DFT results

the gas-phase dissociative ionization e⁻ + MoO2(NMe2) → MoO(NMe2)⁺ + O + 2 e⁻; r2SCAN-D4//ωB97X-D3(BJ) (remark: not checked against measurements); thermochemical threshold E$_{th}$(0 K): 14.09 eV